Computed values

## BaAlSnH [P3m1, No. 156]
PBEsol results
enthalpy of formation: -0.6 eV atom⁻¹

## BaLaTi2O5 [P4/mmm]
MACE-MPA-0 (machine-learned potential) results
atomic volume: 14 Å3/atom

## SrZrSi2O7 [C2, No. 5], +2% biaxial strain in (001), no Poisson relaxation
r2SCAN results
elastic strain energy: 10.36 meV atom⁻¹
avg. in-plane stress (+ = tension): 6.242 GPa

## Cu2InGaO4 [P-6m2, No. 187]
PBEsol results
enthalpy of formation: -1.2 eV atom⁻¹

## Al4HfTiO10 [Amm2, No. 38]
HSE06 results
atomic volume: 11 Å3/atom

## InCu [P6_3/mmc, No. 194], at p = 10 GPa
PBEsol results
wavenumber of the lowest-lying optical phonon at the Brillouin zone centre (negative if imaginary): 128.1 1/cm

## Hf4AgN2S [P-6m2, No. 187]
PBEsol results
N(E) within ~0.2 eV of EF: 0.465 states/eV per atom
shear modulus (VRH average): 86.17 GPa
E_Hill: 222.9 GPa
second-order elastic constant C11: 293.6 GPa
second-order elastic constant C12: 122.2 GPa
second-order elastic constant C13: 123.5 GPa

## Y4Ge2BrCl3 [Cm, No. 8]
rVV10 results
enthalpy of formation: -1.7 eV atom⁻¹

## Ta7WN8 [P-3m1]
optB88-vdW results
remark: doubtful: it includes the strain energy of another functional's geometry
WN–TaN mixing energy (P63mc endmembers as reference): -8.904 meV atom⁻¹

## Ba2Te3S [P1, No. 1]
PBEsol results
enthalpy of formation: -1.2 eV atom⁻¹

## V2MoSi [P4_2/mmc, No. 131]
PET-OMAD-S (machine-learned potential) results
second-order elastic constant C44: 106.4 GPa
νH: 0.258
polycrystalline longitudinal sound velocity: 7.216 km s⁻¹
isotropic aggregate VS: 4.119 km s⁻¹
elastic Debye temperature θD: 577.0 K

## In2TeS4 [C2/m, No. 12]
r2SCAN+D3(BJ) results
hole eff. mass (directional harmonic avg.): 0.722 m0

## BaMgPd2Al2 [P-3m1, No. 164]
r2SCAN results
enthalpy of formation: -0.7 eV atom⁻¹

## IrCu2 [Immm]
HSE06 results
wavenumber of the lowest-lying optical phonon at the Brillouin zone centre (negative if imaginary): 118.7 1/cm

## HfTaZrSi6 [P2, No. 3]
PET-OMAD-S (machine-learned potential) results
wavenumber of the lowest-lying optical phonon at the Brillouin zone centre (negative if imaginary): 96.87 1/cm

## Rb2Ca2PAs [P4mm, No. 99]
MS2 results
computed band gap: 1.9 eV

## MgHg2Te3 [Imm2, No. 44], at p = 4 GPa
PET-OMat-S (machine-learned potential) results
wavenumber of the lowest-lying optical phonon at the Brillouin zone centre (negative if imaginary): 16.50 1/cm

## NaCaLaBr6 [P3, No. 143]
r2SCAN results
ρ_calc: 4.443 g/cm^3
average nearest-neighbour interatomic distance: 3.058 Å
a-axis lattice constant: 8.018 Å
unit-cell parameter c: 4.573 Å
⟨d⟩ from the Br site to its 12 NNs: 3.462 Å

## SrYAl3Ga [R3m, No. 160]
HSE06 results
polycrystalline longitudinal sound velocity: 5.444 km s⁻¹
isotropic aggregate VS: 3.283 km s⁻¹
elastic Debye temperature θD: 388.5 K

## Hf3NbN4 [P-6m2, No. 187]
HSE06 results
atomic volume: 11 Å3/atom

## Ga2B2N3As [Cm, No. 8]
HSE06 results
electron band mass: 0.29 m0

## Sr3In4O9 [R3, No. 146]
r2SCAN results
electron band mass: 0.30 m0

## Sn2Ge2STe3 [R3m, No. 160], biaxially strained by +1.5% in the (0001) plane
PET-OMat-S (machine-learned potential) results
atomic volume: 29 Å3/atom

## GeBiSe3 [R-3, No. 148]
r2SCAN+D3(BJ) results
hole eff. mass (directional harmonic avg.): 0.431 m0

## CaSn3Se4 [Cmmm]
WC results
computed band gap: 0.0 eV

## MgIrCu2 [P4/mmm, No. 123]
PBEsol results
enthalpy of formation: -0.1 eV atom⁻¹

## KNa2VSe4 [I-42m, No. 121]
PBEsol results
remark: doubtful: the cell is unstable against strain in DFT
second-order elastic constant C11: 40.98 GPa
second-order elastic constant C12: 15.85 GPa
second-order elastic constant C13: 12.14 GPa
second-order elastic constant C33: 23.25 GPa
second-order elastic constant C44: 3.77 GPa

## Cs3SO4F [P-43m, No. 215]
SevenNet-0 (machine-learned potential) results
atomic volume: 24 Å3/atom

## Heusler FeCo2Ge [Fm-3m], +1.6% uniaxial strain along [111]
r2SCAN results
atomic volume: 12 Å3/atom

## Y3As2Bi [P-3m1, No. 164]
HISS results
atomic volume: 27 Å3/atom

## ZrMn2S6 [P-3m1, No. 164]
r2SCAN results
maximum site-projected spin moment: 3.309 μB

## MoWRh6 [P-6m2, No. 187]
PBEsol results
bulk modulus: 314 GPa